DFT results

amorphous SiO₂ surface carrying 2.1 × 10¹⁴ OSi(CH3)3/cm² and 2.1 × 10¹⁴ OH/cm², band of the Si-O stretch of OH bonded to Si (mixed with the bend of OH bonded to Si; motion of the slab's own bonds; one mode per cell), simulation cell of 1.5 nm² / PBEsol (remark: one small patch, and a learned potential made the glass) / average interatomic distance in the bonds that stretch 1.633 Å
bare Si(001)-2×1, band of the Si-H stretch of SiH bonded to two Cl and Ge (one mode per cell) at the reacting site after the step SiH2Cl2(g) → SiHCl2* + H* (at the two atoms of one dimer (bare Si and bare Ge)), simulation cell of 2.4 nm² / rev-vdW-DF2 (remark: the product may have lower forms) / average interatomic distance in the bonds that stretch 1.494 Å
β-Si3N4(0001) with 6.0 NH2 and 6.0 NH per nm², band of the antisymmetric N-H stretch of hydrogen-bonded NH2 bonded to Si (the higher in wavenumber of 2 such; one mode per cell) at the reacting site after the step N-MoF5* + NH3 → N-MoF4(NH2)* + HF (earlier: MoF6 binds at N-H and loses F as HF; one surface proton had also moved), 1.5 nm² cell / rev-vdW-DF2 (remark: the product may have lower forms) / average interatomic distance in the bonds that stretch 1.016 Å